DFT results

Formula; Symmetry; Theory; Result
BaRe2O8·H2O; P-1, triclinic; r²SCANh; calculated band-gap energy 5.45 eV
GeNb2O6; C2/c, monoclinic; r²SCAN+rVV10; enthalpy of formation -2.57 eV per atom
ordered Cd0.25Zn0.75S; I-42m, tetragonal; HSE06+D3; cell volume per atom 20.4 Å³ per atom
AgAlSnS4; I-4, tetragonal; Boltzmann equation in r²SCAN+rVV10; "κL anisotropy (max/min) at 300 K from the r²SCAN phonon BTE 1.04; lattice contribution to the thermal conductivity along the least conducting axis at 300 K, calculated by solving the BTE with the r²SCAN functional 2.28 W/m·K; average frequency-normalised phonon broadening at 300 K from r2SCAN including dispersion interactions 1.9 %; direction-averaged lattice contribution to the thermal conductivity at 300 K from Boltzmann transport theory at the r2SCAN level 2.34 W/m·K"
ordered In1.5Ga0.5O3; R-3, rhombohedral; strained cells' levels (r²SCAN, without spin-orbit coupling); conduction-band deformation potential 6.2 eV
NbCoB2(001) surface; Pnma, orthorhombic; r²SCAN; surface formation energy 2.73 J m⁻²
ZnSb4O9; P2/c, monoclinic; r²SCAN; "theoretical density 6.24 g/cm3; E_compound − E_competing phases 97 meV atom⁻¹; atomization energy per atom 4.09 eV per atom"
Mg4Pt2GaGe; P-6m2, hexagonal; linear response in r²SCAN; EPC constant λ calculated with r2SCAN 0.19
MnCr2S4; C2/m, monoclinic; HSE; calculated smallest valence-to-conduction band separation at the same k-point 1.94 eV
MgCd4O5; P-6m2; r²SCAN; enthalpy of formation -1.50 eV per atom
KMgAs; P4/nmm, tetragonal; HSE; cell volume per atom 26.9 Å³ per atom
Zr3InN; Cmcm, orthorhombic; r²SCAN; resistivity ρ at 300 K 33.3 μΩ-cm